* K2NiF4-type C2S: DFT (PBEsol) εs 16
* KCuH₂ in C2/m: DFT (PBEsol) εs 10
* NaLiTiF₆ in P312: r²SCAN+D3(BJ)-ATM εs 9
* MgSiSe₃ in R3̄: r2SCAN meta-GGA εs 17